First-principles data

Ga₂Au₂SSe₃ [C2]; optPBE-vdW (remark: doubtful: this method may have relaxed the cell to another structure than the given one); mean electron effective mass 0.34 m_e
Sc₂SnTe₄ [R3̄m]; r²SCAN+SOC; mean electron effective mass 1.17 m_e
Ga₃AlCaO₇ [P1]; DFT (r2SCAN); mean electron effective mass 0.39 m_e
GaTlO₂Cl₂ [C2/c]; DFT-LDA; mean electron effective mass 0.26 m_e